{"formula": "tetragonal AgCuAl2Se4", "sg": "#121", "xc": "BEEF-vdW", "reciprocal of the direction-averaged inverse hole effective mass [m_e]": 0.321, "VRH shear modulus G [GPa]": 20.75, "isotropic Young's modulus in the Voigt–Reuss–Hill (VRH) scheme [GPa]": 55.30, "elastic stiffness coefficient c11 [GPa]": 72.64, "elastic stiffness coefficient c12 [GPa]": 48.89}
{"formula": "tetragonal ordered Mg0.5Cd0.5SiAs2", "sg": "#82", "xc": "r2SCAN+D3(BJ)", "reciprocal of the direction-averaged inverse hole effective mass [m_e]": 0.247}